Computed values

a-InGaZnO<sub>4</sub> at a low density of 5.24 g/cm³, O atom (of a hydroxyl; neighbours In at 2.12 Å (which has 5 O), In at 2.19 Å (6 O); H at 0.969 Å; 0.97 Å from the defect) at an O vacancy holding two H (charge +2; as one H on metal and a hydroxyl; the missing O was bonded to 2 In and 1 Ga; nearest metals Ga at 1.8 Å, In at 2.3 Å, In at 2.4 Å, Ga at 3.2 Å and In at 3.4 Å) by LAK ΔSCF on r2SCAN geometries (remark: a learned potential made the glass; without the cell's charged background, about 0.2 eV higher per unit of positive charge) => core-level O 1s binding-energy shift (relative to its element's mean in the defect-free film) 1.82 eV
amorphous InGaZnO_x (In/Ga/Zn molar ratio 1/1/2), H atom (neighbours Ga at 1.60 Å (which has 3 O), In at 2.10 Å (4 O); nearest O at 2.83 and 2.84 Å) at an O vacancy holding one H (charge +1; as H on metal; the missing O was bonded to 1 In, 1 Ga and 1 Zn; nearest metals Ga at 1.6 Å, In at 2.1 Å, Zn at 2.4 Å, Zn at 3.2 Å and Zn at 3.3 Å) by r²SCAN (remark: such values missed their lab check, which had only other elements; a learned potential made the glass) => quadrupole coupling C_Q of ²H 0.078 MHz, field-gradient asymmetry η 0.16
clean germanium-terminated silicon (001) surface, 2×1, reaction Sn (second layer) + Ge (top layer) → Sn (top layer) + Ge (second layer) (direct exchange between the top two layers; the two bonded atoms swap places directly, with no adatom or vacancy to help), 2.36 nm² cell by transition-state theory on HSE06-D3(BJ)//r2SCAN+rVV10 (remark: not checked against measurements; a bare dimer is flat rather than buckled in some state) => log10 of the rate constant of crossing the barrier in s⁻¹ (400 °C) 3.8, log10 of the rate constant of crossing the barrier in s⁻¹ (600 °C) 6.0, log10 of the rate constant of crossing the barrier in s⁻¹ (800 °C) 7.4, log10 of the rate constant of crossing the barrier in s⁻¹ (1000 °C) 8.3
the aqueous cleavage of the Si-O bond of Si(OH)-O at a corner of the cube Si8O12, whose other corners bear H (a cluster model of SiO2) by HF, 3 further explicit waters, etchant at 1 mol/L, associative path by ωB97M-V/SMD//B3LYP-D4 (remark: this method missed its lab check) => Gibbs energy of the reactant complex relative to the separated reactants (25 °C) 21.0 kJ/mol, Gibbs energy of the intermediate relative to the separated reactants (adduct, 25 °C) 17.3 kJ/mol, Gibbs energy of the second transition state relative to the separated reactants (Si-O breaks and H transfer, 25 °C) 59.9 kJ/mol, Gibbs energy of the product complex relative to the separated reactants (25 °C) 12.2 kJ/mol
Si<sub>0.5</sub>Ge<sub>0.5</sub>(100)-(2×1):Cl (one Cl per dimer atom), etch step (*Ge)SiCl3 + HCl(g) → *GeH + SiCl4(g) (HCl breaking the last Si-Ge back bond; once the site has reacted with 2 HCl), at the Si that starts bonded to Cl at 2.03, Cl at 2.03, Cl at 2.04 and Ge at 2.43 Å, whose 2.43 Å bond breaks, 1.22 nm² cell by HSE06-D3(BJ)//r2SCAN+rVV10 (remark: includes the strain of a crowded layer; its k-points omit Γ, so the gap may be too wide; may include the relief of strain in an etched pit; one random arrangement of the alloy; other bonds change too) => calculated gap of the thin slab with its surface states (after the step, with any gaseous product gone) 2.02 eV, highest occupied level of the slab (after the step, with any gaseous product gone, relative to vacuum) -6.59 eV, lowest unoccupied level of the slab (after the step, with any gaseous product gone, relative to vacuum) -4.57 eV
amorphous SiO2 of low density, one Cl2 molecule, at one cell's bottleneck, in a ring of 9 Si and 9 O atoms, centred 2.82 Å from the nearest atom of the undisturbed glass, closest contact Cl to O 2.96 Å by r2SCAN+rVV10 (remark: not checked against measurements; the glass is a bond-switching model) => barrier to permeation (highest point of the easiest path through the glass, relative to the free gas) -0.10 eV, barrier to diffusion (highest point of the easiest path through the glass, relative to the lowest site) 0.41 eV, zero-point correction to the barrier to permeation 0.03 eV
4H-SiC (P63mc), interstitial Ni by HSE (remark: a lower state may be missing; this method missed its lab check on levels) => emission width at 300 K (electron capture at charge +1) 0.46 eV
gas-phase dissociative ionization e⁻ + Me-amd → CH3NCNCH3 + CH3⁺ + 2 e⁻, parent molecule: the neutral radical of the N,N'-dimethylacetamidinato ligand by r2SCAN-D4//ωB97X-D3(BJ) (remark: not checked against measurements) => thermochemical threshold energy at 0 K 11.21 eV
α-alumina, C interstitial, net spin 1 μB at charge -1 and 0 μB at charge -2 by DD-r2SCAN (remark: such barriers missed their lab check, and real ones can be far lower) => classical capture barrier from the configuration-coordinate curves (electron capture at charge -1) 0.30 eV, Marcus capture barrier (electron capture at charge -1) 0.29 eV
the second intermediate in the aqueous cleavage of the Si-N bond of Si(NH2)(OH)2-NH2 (a cluster model of silicon nitride) by water (helped by H3PO4), 3 further explicit waters, etchant at 1 mol/L, associative path; at this point: adduct by B3LYP-D4/C-PCM => Si-N distance (bond to the leaving group) 2.008 Å
O diffusion along the fcc Rh Σ3[1-10](111) STGB by GGA-PBEsol (remark: the same calculation in r2SCAN missed its lab check) => activation energy including any defect formation (along [1-10]) 1.38 eV, activation energy including any defect formation (along [11-2]) 1.38 eV, activation energy in the easiest direction minus the bulk's -0.10 eV, activation energy in the easiest direction minus the bulk's, plus the segregation energy -0.14 eV
gas-phase dissociative electron attachment e⁻ + ZnEtPh → ZnEt⁻ + Ph by r2SCAN-D4//ωB97X-D3(BJ) (remark: not checked against measurements) => thermochemical threshold energy at 0 K 2.54 eV
breakdown of the cyclopentadienyl complex Al(CH3CH(CH2)CH3)2(Cp) into Al(CH3CH(CH2)CH3)(Cp) and CH3CH(CH2)CH3 (all adsorbed) on the aluminum/nickel-terminated (110) face of NiAl by harmonic transition-state theory on r2SCAN+rVV10//rev-vdW-DF2 (remark: the same calculation in rev-vdW-DF2 missed its lab check on barriers; the saddle has no imaginary mode on a rigid slab) => log10 of the forward rate constant in s⁻¹ (200 °C) 10.6, log10 of the forward rate constant in s⁻¹ (300 °C) 10.9, log10 of the forward rate constant in s⁻¹ (400 °C) 11.1, log10 of the backward rate constant in s⁻¹ (300 °C, per site at unit coverages) 8.0, log10 of the reaction probability per collision from the gas (300 °C) 0.0
elementary step MoO<sub>2</sub>Br<sub>2</sub>* + B* → MoO<sub>2</sub>Br* + BBr* on Mo(110) by optB88-vdW//rev-vdW-DF2 (remark: this method puts whole depositions too far uphill) => reaction energy (each species adsorbed separately) 0.65 eV
gas-phase reaction ScCp3 + HF → ScCp2F + CpH by ωB97M(2)//PBE0-D3(BJ) (remark: not checked against measurements) => reaction enthalpy at 298 K -93.6 kJ/mol
the gas-phase abstraction WO2Cl2 + CH3 → WO2Cl + CH3Cl by ωB97M-V//ωB97X-D3(BJ) (remark: this method missed its lab check on activation energies; the saddle lies below the separated products; strong spin-orbit coupling is left out) => activation enthalpy at 298 K (from separated reactants, doublet path) 66.2 kJ/mol
monoclinic hafnium oxide (P2<sub>1</sub>/c), P on the Hf site, charge +1, P relaxed off the site, no free-carrier scattering, 1e20 defects/cm³, axes a < b < c by PBEsol (partly with r2SCAN force constants) + T-matrix and Boltzmann transport (remark: the same calculation in r2SCAN missed its lab check on dopants that give free carriers; the defect's scattering is probably a little low; the host's anharmonic force constants fit less well than usual) => lattice thermal conductivity at 300 K (along a) 8.78 W/(m K), lattice thermal conductivity at 300 K (along b) 9.84 W/(m K), lattice thermal conductivity at 300 K (perpendicular to a and b) 7.84 W/(m K)
NH<sub>2</sub>/H-terminated AlN(10-10) (one NH<sub>2</sub> on each top-layer Al, one H on each top-layer N), Cl atom (in AlClH2N; bonded to Al; accepting 2 H bonds from N) of the adsorbed product of the step N-AlMeCl* + NH3 → N-AlCl(NH2)* + CH4 (earlier: AlMe2Cl monomer binds at N-H and loses Me as CH4), coverage 1.08 per nm² by r2SCAN ΔSCF on r2SCAN+rVV10 geometries (remark: its lab check passed, but had no case like this; the product may have lower forms) => core-level Cl 2p3/2 binding energy (from the vacuum level of the adsorbate-free surface, calibrated to one measured line) 203.37 eV
beta-silicon nitride (P6<sub>3</sub>/m), Y on the Si site, in its lowest form at each charge by DD-r2SCAN (remark: the supercell may bias an open shell's anisotropy; not checked against measurements) => slope of the formation energy with tensile biaxial strain in the (001) plane (charge +1, Fermi level at the valence band top) -361 meV/%, slope of the formation energy with tensile strain under uniaxial stress along [100] (charge +1, Fermi level at the valence band top, minimum over orientations) -285 meV/%, slope of the formation energy with tensile strain under uniaxial stress along [100] (charge +1, Fermi level at the valence band top, maximum over orientations) 81 meV/%
the aqueous cleavage of the Si-N bond of SiF3-NHSiH3 (a cluster model of silicon nitride) by H3PO4 with H3O⁺, 3 further explicit waters, etchant at 1 mol/L, its parts already together, associative path by ωB97M-V/SMD//B3LYP-D4 (remark: this method missed its lab check; ωB97M-V's Si-N barriers are far below those from measured etch rates) => gas-phase electronic part of the Gibbs energy barrier at 25 °C 157.8 kJ/mol, continuum solvation part of the Gibbs energy barrier at 25 °C -90.3 kJ/mol, zero-point part of the Gibbs energy barrier at 25 °C -9.0 kJ/mol, thermal enthalpy part of the Gibbs energy barrier at 25 °C 3.4 kJ/mol, entropic (-TΔS) part of the Gibbs energy barrier at 25 °C -8.1 kJ/mol
periodic bulk crystal of ZnO (P63mc), etch reaction ZnO(s) + 2 HCl(g) + PMe3(g) → ZnCl2(PMe3)(g) + H2O(g) by HSE06-D3(BJ)//r2SCAN+rVV10 (remark: only r2SCAN+rVV10 has a lab check's verdict) => overall reaction energy per atom removed -1.15 eV
tetragonal (P4mm) PbTiO<sub>3</sub>(001) sandwiched between short-circuited Pt(001) electrodes, 17 cation planes thick, ending in PbO, fcc Pt strained to fit the film, abrupt single-domain model, with Sr in place of all the outermost cations at its top interface, polarized toward the top interface by r2SCAN+rVV10 (remark: not checked against measurements) => out-of-plane strain in the film's middle (relative to the bulk at the same in-plane lattice) -2.7 %, mean out-of-plane polar cation-anion offset in the bulk 0.41 Å
monoclinic (P21/c) Hf<sub>0.5</sub>Zr<sub>0.5</sub>O<sub>2</sub> where La and Ce occupy 12.5% and 6.25% of the cation sites and compensating vacancies occupy 3.12% of the O sites, stress-free, one quasi-random Hf13Zr13La4Ce2O62 cell by GGA-PBEsol (remark: not checked against measurements) => shortest edge of the pseudocubic cell 5.215 Å, middle edge of the pseudocubic cell 5.262 Å, longest edge of the pseudocubic cell 5.347 Å
Si-N bond breaking by aqueous NH<sub>4</sub>⁺/HF<sub>2</sub>⁻ etchant in the Si nitride model cluster Si(NH<sub>2</sub>)<sub>3</sub>-NH<sub>2</sub>, 3 further explicit waters, etchant at 1 mol/L, its parts already together, associative path by ωB97M-V/SMD//B3LYP-D4 (remark: this method missed its lab check; ωB97M-V's Si-N barriers are far below those from measured etch rates) => Gibbs energy barrier at 25 °C (largest rise from the reactants or any minimum reached first) 26.2 kJ/mol, log10 of the Eyring rate per bond in s⁻¹ (25 °C, 1 mol/L of preassociated etchant) 8.2
a-InZnO (In:Zn = 1:5), O atom (neighbours In at 2.10 Å (which has 5 O), Zn at 2.12 Å (4 O), In at 2.15 Å (6 O), In at 2.18 Å (5 O); 2.73 Å from the defect) at interstitial H (charge -1; as H on metal; nearest metals Zn at 1.7 Å, Zn at 1.9 Å, In at 2.5 Å, Zn at 2.6 Å and Zn at 2.7 Å) by r²SCAN (remark: not checked against measurements; a learned potential made the glass; usually not the lowest form at this charge; without the cell's charged background, about 0.2 eV higher per unit of positive charge; with the core hole its sign may differ) => initial-state O 1s binding-energy shift (relative to its element's mean in the defect-free film) 0.41 eV, initial-state O 1s binding-energy shift (relative to the same atom without the defect) 0.52 eV
gaseous RuI⁻, quintet, anion of: ruthenium monoiodide by r2SCAN-D4//ωB97X-D3(BJ) (remark: the triplet is spin-contaminated, so the true gap may differ much) => electronic energy of the triplet relative to the quintet 0.34 eV
ZrO2 (P42/nmc), Sb on Zr's site, with the pure elements as reservoirs by r2SCAN with HSE06 band edges (remark: not checked against measurements) => formation energy with Fermi level in mid gap 7.02 eV, most stable charge with Fermi level in mid gap 1 e
Mo3Al (Pm-3n), antisite disorder, long-range order parameter 0.50, where 1 is ordered and 0 random, atoms at rest, averaged over directions by r2SCAN + Kubo-Greenwood on PBEsol geometries (remark: not checked against measurements) => residual resistivity 109 μΩ cm
β-ZrF<sub>4</sub>(100) slab with one ZrF<sub>4</sub> unit added, ligand transfer F* + SiCl4 → Cl* + SiFCl3, which hands Cl to the added Zr atom (originally bonded to 6 F), 1.54 nm² cell by HSE06-D3(BJ)//r2SCAN+rVV10 (remark: r2SCAN+rVV10 missed its lab check on barriers) => activation barrier (from the adsorbed state) 0.73 eV, transition-state energy (relative to the separated reactants) 0.20 eV, reverse barrier (from the adsorbed products) 0.97 eV, overall barrier (largest rise from any state to a later one, desorption included) 0.73 eV
amorphous Ga-Zn oxide (Ga:Zn = 2:1), O atom (bonded to 2 Ga and 1 Zn at 1.84 to 1.93 Å), defect-free, quenched sample 1 by r²SCAN (remark: such values missed their lab check; a learned potential made the glass) => quadrupole coupling C_Q of ¹⁷O 5.40 MHz, field-gradient asymmetry η 0.24
gaseous IrHCl3, name: trichlorohydridoiridium by binary-encounter-Bethe (BEB) theory on Hartree-Fock orbitals with an ωB97M-V threshold (remark: not checked against measurements; its ionization threshold is unsure; Hartree-Fock's electronic state may differ from DFT's) => total electron-impact ionization cross section at 70 eV 13.9 Å², total electron-impact ionization cross section at 100 eV 13.6 Å², total electron-impact ionization cross section at 200 eV 10.8 Å², total electron-impact ionization cross section at 500 eV 6.36 Å², total electron-impact ionization cross section at 1000 eV 3.86 Å²
Al-doped Si<sub>3</sub>Ge (P-4m2, 1.56% of Ge sites substituted, 1.9×10²⁰ cm⁻³), ordered alloy, periodic array of neutral dopants, at the undoped r2SCAN lattice, no spin-orbit coupling by LAK on r2SCAN geometries (remark: not checked against measurements) => shift of the valence band edge on doping (aligned at the host's cores) 0.047 eV, spectral weight kept by the valence band edge 92 %, share of the valence band edge on Al 1.4 %, shift of the conduction band edge on doping (aligned at the host's cores) 0.019 eV, spectral weight kept by the conduction band edge 99 %, share of the conduction band edge on Al 0.3 %